PBEsol run on Sc₃Sn₃Si₂ in P6̄2m, no. 189 (remark: doubtful: the cell and its end members may not have kept one structure) finished: enthalpy of mixing ΔH_mix from the P6̄2m end members Sc₃Si₅ and Sc₃Sn₅ = 26.51 meV atom⁻¹